Simulation summary

We ran rev-vdW-DF2//r2SCAN+rVV10 on (1-ethyl-1,4-cyclohexadiene)(ethylbenzene)ruthenium adsorbed on a full inhibitor layer of (dimethylamino)trimethylsilane (bound by SiMe3(NMe2) + H* → SiC3H9* + C2H7N; 2.8 per nm²), less one molecule per cell, on amorphous SiO$_{2}$ with 4.1 OH/nm² (1.45 nm² cell) (remark: not checked against measurements; one patch of a glass that a learned potential made; the slab has a lower form) and found that its energy of molecular adsorption, with negative values meaning bound is -0.78 eV. When an O atom (bonded to 2 Ga and 1 Zn at 1.87 to 2.03 Å) in low-density a-InGaZnO$_{4}$ model with ρ = 5.53 g·cm⁻³ (defect-free, quenched sample 3) is calculated with HSE06 on r2SCAN geometries (remark: such values missed their lab check; a learned potential made the glass), the oxygen-17 quadrupolar coupling C_Q is 4.63 MHz.